Calculated properties

Task: estimate the transition-state theory on rev-vdW-DF2//r²SCAN+rVV10 result for the etch step Cl2(g) → Cl (held as an anion, near the surface but with no covalent bond to it) + Cl (on 1 Se) (Cl2 breaking its Cl-Cl bond) on monolayer WSe2 (in-plane cell area of 1.51 nm²) (remark: not checked against measurements).
Answer: log10 of the rate of passage through the TS in s⁻¹ per free site from the gas-phase reactant at 1 Torr and 25 °C -9.3, log10 of the rate of passage through the TS in s⁻¹ per free site from the gas-phase reactant at 1 Torr and 250 °C -4.1, log10 of the rate of passage through the TS in s⁻¹ per free site from the gas-phase reactant at 1 Torr and 600 °C -1.2, log10 of the rate constant in s⁻¹ for reaction from the adsorbed state at 25 °C -4.4, log10 of the rate constant in s⁻¹ for reaction from the adsorbed state at 250 °C 2.8 and log10 of the rate constant in s⁻¹ for reaction from the adsorbed state at 600 °C 6.6

Q: What does r²SCAN+rVV10 give for P42/nmc-phase Hf$_{0.75}$Zr$_{0.25}$O$_2$ whose cation sites are 12.5% Y and whose O sites are 3.12% vacant, the vacancies compensating the dopant (fully relaxed, single Hf$_{21}$Zr$_7$Y$_4$O$_{62}$ SQS)?
A: The volume/cation is 33.38 Å3.

Q: What does HSE06 on r²SCAN geometries give for an O atom (bonded to 1 In and 2 Ga; 3.73 Å from the defect) at interstitial H (charge -1; as a hydroxyl; nearest metals Ga at 2.4 Å, Ga at 2.5 Å, Ga at 2.8 Å, In at 2.9 Å and In at 3.2 Å) in amorphous InGaO_x (In/Ga = 1/2) (remark: such values missed their lab check; a learned potential made the glass; metals trap two of the electrons, and in HSE06 such forms are almost never as stable as charge +1; includes a lasting rearrangement of the glass)?
A: The C_Q(¹⁷O) is 5.00 MHz.

Q: What does PBEsol on rescaled r²SCAN geometries give for a self-supporting film (orientation (010), thickness 0.67 nm) of NiSi in Pnma, orthorhombic (slab of 4 atomic layers, ordered Cl adlayer (3.5 atoms/nm²) on the top surface, 300 K, transport along [001]) (remark: not checked against measurements)?
A: The ballistic conductance per unit width for a Fermi level shift of -0.2 eV is 3.33 G₀/nm, the ballistic conductance per unit width for a Fermi level shift of -0.1 eV is 3.23 G₀/nm, the ballistic conductance per unit width for a Fermi level shift of +0.1 eV is 2.89 G₀/nm and the ballistic conductance per unit width for a Fermi level shift of +0.2 eV is 3.74 G₀/nm.